Calculations on dichloro(tetramethylethylenediamine)cobalt adsorbed on hydroxylated α-Al2O3(0001), with 15.3 bridging OH per nm² (molecular adsorption, coverage 0.73 nm⁻²) with r2SCAN+rVV10 yield a net Bader charge of the adsorbate of 0.04 e, a vacuum level shift upon adsorption of -1.11 eV and a size of the Hirshfeld-partitioned spin moment on the adsorbed species of 2.95 μB.
Calculations on EtSH adsorbed on hydroxylated wurtzite ZnO(0001), with 5.6 bridging OH per nm² (molecular adsorption, coverage 0.92 nm⁻²) with r2SCAN+rVV10 (remark: the slab has an unscreened polarization field; at best metastable, as a reacted form is lower in r2SCAN+rVV10; a bond of the surface opens) yield a net Bader charge of the adsorbate of 0.08 e and a vacuum level shift upon adsorption of 0.29 eV.
With r2SCAN+rVV10, we obtain for Mo(CO)6 bound to hydroxylated monoclinic HfO2(-111), areal OH densities: terminal 2.3/nm², bridging 2.3/nm² (molecular adsorption, coverage 0.76 nm⁻²) (remark: a bond of the surface opens) a net Bader charge of the adsorbate of -0.23 e and a vacuum level shift upon adsorption of 0.33 eV.
With rev-vdW-DF2, we obtain for the CH3CH(C)NCHCNC adsorbate on Ni(111) a net Bader charge of the adsorbate of -1.24 e, a ΔWF on adsorption, 0.85 nm² per adsorbate of -0.79 eV and a highest harmonic wavenumber of the adsorbate of 3024 cm⁻¹.
With r2SCAN+rVV10, we obtain for benzotriazole adsorbed on Si(100)-(2×1), with one OH and one H on each dimer, and every OH on the same side of the row (molecular adsorption, coverage 0.85 nm⁻²) a net Bader charge of the adsorbate of 0.05 e and a vacuum level shift upon adsorption of -0.34 eV.
Calculations on SF6 on β-Si3N4(0001) with surface coverages of 6.0 OH/nm² and 6.0 NH/nm² (molecular adsorption, coverage 0.67 nm⁻²) with r2SCAN+rVV10 (remark: the surface is metastable, as it has a lower form) yield a net Bader charge of the adsorbate of -0.02 e and a vacuum level shift upon adsorption of -0.11 eV.
With r2SCAN+rVV10, we obtain for H2 adsorbed on bare Si0.5Ge0.5(100), with buckled dimers (p(2×2)) (coverage 0.82 per nm², intact) (remark: one random arrangement of the alloy) a net Bader charge of the adsorbate of -0.01 e and a vacuum level shift upon adsorption of -0.01 eV.
Calculations on cyclo[CCCHCHCH](ads) on CoSi2(111), Si-terminated with rev-vdW-DF2 yield a net Bader charge of the adsorbate of -1.75 e, a ΔWF on adsorption, 1.12 nm² per adsorbate of -0.40 eV and a highest harmonic wavenumber of the adsorbate of 3129 cm⁻¹.
With rev-vdW-DF2, we obtain for CHCCHCHC adspecies on the Al termination of CuAl2(001) (theta phase) a net Bader charge of the adsorbate of -3.68 e, a ΔWF on adsorption, 1.46 nm² per adsorbate of -0.06 eV and a highest harmonic wavenumber of the adsorbate of 3002 cm⁻¹.
Calculations on H2* on Si-terminated tetragonal MoSi2(112) with O* preadsorbed at 14.5 nm⁻² (slab cell with a surface area of 1.24 nm²) with rev-vdW-DF2 (remark: the surface itself rearranges; the layer has a lower arrangement that the search missed; may include a further rebuilding of the surface) yield a net Bader charge of the adsorbate of 0.00 e, an adsorption-induced work function change of -0.04 eV and a highest harmonic wavenumber of the adsorbate of 4255 cm⁻¹.
With r2SCAN+rVV10, we obtain for atomic Cl adsorbed on 4H-SiC(0001), with one OH on each top Si atom (adsorbate loading of 1.02 per nm²) (remark: a self-trapped state could be lower; the gap nearly closes, so it's sensitive to the cell and method; an idealized termination) a net Bader charge of the adsorbate of -0.70 e, a vacuum level shift upon adsorption of 1.74 eV and a size of the Hirshfeld-partitioned spin moment on the adsorbed species of 0.00 μB.
With rev-vdW-DF2, we obtain for the CCHCHO adsorbate on Co(0001) a net Bader charge of the adsorbate of -0.84 e, a ΔWF on adsorption, 0.85 nm² per adsorbate of -0.54 eV and a highest harmonic wavenumber of the adsorbate of 3043 cm⁻¹.
Calculations on RuCp2 adsorbed on α-cristobalite SiO2(101) with 4.9 single silanols per nm² (molecular adsorption, coverage 0.61 nm⁻²) with r2SCAN+rVV10 yield a net Bader charge of the adsorbate of 0.06 e and a vacuum level shift upon adsorption of -0.46 eV.
Calculations on Ru(cyclo[CH2CHCHCHCHCH])(CO)3 adsorbed on Ru(0001) precovered with 10.1 O per nm² (slab cell with a surface area of 1.59 nm²) with rev-vdW-DF2 yield a net Bader charge of the adsorbate of 0.34 e, an adsorption-induced work function change of -1.21 eV and a highest harmonic wavenumber of the adsorbate of 3119 cm⁻¹.
With rev-vdW-DF2, we obtain for Mo(CO)4 adsorbed on Si-terminated Mo5Si3(110) a net Bader charge of the adsorbate of -1.24 e, a ΔWF on adsorption, 1.01 nm² per adsorbate of 0.62 eV and a highest harmonic wavenumber of the adsorbate of 2004 cm⁻¹.
With rev-vdW-DF2, we obtain for Rh(CH2CHCH2)3 on O-precovered Rh(111) (5.1 O/nm²) (slab cell with a surface area of 1.57 nm²) a net Bader charge of the adsorbate of 0.45 e, an adsorption-induced work function change of -1.96 eV and a highest harmonic wavenumber of the adsorbate of 3128 cm⁻¹.